When the reactant complex of the gas-phase reaction Ru(C2H5)Cp(CO)2 + Si(OH)(NH2)3 → Ru(OSi(NH2)3)(C2H5)(CO)2 + CpH (singlet; second reactant: a molecular model of a silanol on nitride; surface modeled: silicon nitride) is calculated with r²SCAN-D4//ωB97X-D3(BJ) (remark: not checked against measurements), the relative enthalpy ΔH at 298 K (isolated reactants taken as zero) is -26.2 kJ/mol. When the reaction [C6H5N]H* + SiH(NMe2)3 → [C6H5N]SiH(NMe2)2* + HNMe2 (SiH(NMe2)3 = tris(dimethylamino)silane) at a full inhibitor layer of aniline (bound by aniline → C6H6N* + ½ H2; 1.9 per nm²) on bare Ru(0001) (1.57 nm² cell) is calculated with r²SCAN+rVV10 (remark: not checked against measurements; other bonds change too), the ΔE_r for forming the adsorbed products from the non-interacting reactants is -2.24 eV and the overall reaction energy, separated reactants to separated products is -1.78 eV. When atomic O adsorbed on bare bixbyite Y2O3(111) (coverage 0.52 per nm²) is calculated with r²SCAN+rVV10, the minimum O-Y distance between adsorbate O and surface Y is 2.33 Å and the minimum O_ads–O_surf bond length is 1.50 Å. We ran r²SCAN ΔSCF on r²SCAN+rVV10 geometries on a surface Rh atom (bonded to H and 9 Rh, and to Ge of the adsorbate; 0.1 Å above the adsorbate-free surface's top heavy atom; one of 3 alike) beside reacted GeH4 (split into GeH (on Rh) and 3 × H (on Rh)) on bare Rh(111) surface (1.01 nm⁻² coverage) (remark: its lab check passed, but had no case like this; other products may be lower) and found that its Rh 3d5/2 core-electron binding energy (CEBE) from E_F on a scale anchored to one measured line is 307.04 eV, its rhodium 3d5/2 core-electron binding energy shift (ΔCEBE) from the same level in the substrate is -0.18 eV, its initial-state contribution to the substrate-referenced rhodium 3d5/2 binding-energy shift is -0.41 eV and its final-state contribution to the Rh 3d5/2 core-level shift relative to the substrate peak is 0.23 eV.